Calculations on a Ta dopant on a Hf site complexed with a Mg dopant on a Hf site in HfZrO$_4$ [Pc, No. 7] (polar orthorhombic phase, Hf and Zr in alternate (001) planes, charge 0, spin 1/2, about C1 symmetry, nucleus: Zr with 7 O at 2.02 to 2.28 Å, 2.28 Å from the atom with the most spin) with DD-PBE0 on HSE06 geometries (remark: the isotropic part is numerically unsure by about 3 MHz; the isotropic part lacks core polarization) yield a ⁹¹Zr isotropic hyperfine coupling constant of 9.20 MHz.
Calculations on a Pd dopant on a Zr site in monoclinic ZrO$_2$ [P2$_1$/c, No. 14] (charge +1, spin 1/2, about C1 symmetry, nucleus: Zr with 7 O at 2.03 to 2.39 Å, 2.39 Å from the atom with the most spin) with r2SCAN on HSE06 geometries (remark: hardly checked against measurements for such a metal; a lower, rearranged state exists; the isotropic part is numerically unsure by about 3 MHz; the isotropic part lacks core polarization; in a test radical the isotropic part was over 25% off the all-electron value) yield a ⁹¹Zr isotropic hyperfine coupling constant of 6.85 MHz.